Calculated properties

crystal	space group	case	method	volume [Å³ per atom]
orthorhombic CuAgGa₄As₂Te₄	C222	-	DFT (PBEsol)	26
Zr₂InN MAX phase	-	+0.8% biaxial strain in the (0001) plane	SevenNet-0 (machine-learned potential)	18
tetragonal SnAu₂GeP₄	I4̄2m	-	DFT (PBEsol)	22
orthorhombic ordered Sn₀.₂₅Si₀.₇₅O₂	Immm	-	DFT (r2SCAN)	9